Computed values

We ran DFT-LDA on Sn3S4Se2 (Cm) (-2.25% biaxial strain in the (001) plane) and found that its orientationally averaged effective hole mass (harmonic average) is 0.639 m_0.